formula	system	method	remark	result
a free-standing (110) film of 8 cation layers cut from monoclinic (P21/c) HfO2	with 1 × (3 O replaced by 2 N) on each face per 38 Å² cell	PBEsol on r2SCAN+rVV10 geometries	not checked against measurements	E_surf (mean of both faces, relative to the crystal and free NH3 and H2O at 0 K) 3.48 J m⁻²; energy with respect to the bulk monoclinic (P21/c) phase and isolated NH3 and H2O molecules at 0 K 1029.0 meV per cation; total energy change from the clean film per replacement of 3 O by 2 N, with NH3 uptake and H2O release (exothermic if negative) 4.615 eV; absolute vacuum-level difference between the two surfaces 0.00 eV
freestanding Hf0.5Zr0.5O2 membrane with (-101) faces and 8 cation layers, derived from the monoclinic P21/c polymorph	Hf and Zr on alternating planes, each surface covered with 3 HF per 35 Å² cell	one-shot HSE06 on r2SCAN+rVV10 orbitals and geometries	not checked against measurements	E_surf (mean of both faces, relative to the crystal and free HF at 0 K) -0.91 J m⁻²; E_rel w.r.t. monoclinic P21/c bulk and HF(g) at 0 K -247.3 meV per cation; mean HF uptake energy per molecule, relative to the adsorbate-free film (negative if downhill) -1.690 eV
freestanding (101)-oriented tetragonal ZrO2 (P42/nmc) thin film with a thickness of 3 cation layers	each surface loses 4 O per 45 Å² cell and gains 2 F per O lost, hkl referred to a 3.6 × 3.6 × 5.2 Å cell	one-shot HSE06 on r2SCAN+rVV10 orbitals and geometries	not checked against measurements; it may have no barrier to the lower form; only metastable	E_surf (mean of both faces, relative to the crystal and free HF and H2O at 0 K) -0.65 J m⁻²; energy with respect to the bulk monoclinic (P21/c) phase and isolated HF and H2O molecules at 0 K -212.7 meV per cation; substitution energy per O replaced with 2 F, relative to the clean slab, with HF as reactant and H2O as by-product (negative if exothermic) -1.279 eV; ionisation potential shift relative to the clean slab (measured from the bulk valence band maximum, averaged over the two faces) 2.69 eV